Calculated properties

At the r2SCAN+rVV10 level, one Sc atom on free-standing pristine monolayer 1T-TiS2 (where it lands) (remark: the spin state depends on the k-mesh) shows a Hirshfeld moment on Sc of 0.05 Bohr magnetons and a total spin magnetic moment of 2.03 Bohr magnetons.

According to r2SCAN+rVV10, single Sc atom on freestanding pristine graphene (at its adsorption site) (remark: the spin state depends on the k-mesh) has a Hirshfeld moment on Sc of 1.60 Bohr magnetons and a total spin magnetic moment of 3 Bohr magnetons.